* 4H-silicon carbide in P6₃mc, #186, magnesium dopant on a silicon site neighboring a carbon-on-silicon antisite, 4H, q = -2, Si site (4 × C at 1.88–1.89 Å): DFT (r2SCAN) (remark: such values missed their lab check) initial-state C 1s core-level binding energy shift relative to the pristine crystal for an atom 3.1 Å from the defect center -0.03 eV, Si 2p binding energy shift from the defect-free crystal in the initial-state approximation, for one atom 3.4 Å from the defect centre (lower value of 2 site types at this distance) -0.99 eV, initial-state Si 2p core-level binding energy shift relative to the pristine crystal for an atom 3.4 Å from the defect center (higher value of 2 inequivalent site types at that distance) -0.64 eV, initial-state C 1s core-level binding energy shift relative to the pristine crystal for an atom 3.5 Å from the defect center -1.95 eV, ΔEB(Si 2p) relative to the perfect crystal (initial state, mean of 2 atoms 4.0 Å from the defect centre) -0.56 eV, ΔEB(Si 2p) relative to the perfect crystal (initial state, mean of 2 atoms 4.1 Å from the defect centre) -0.95 eV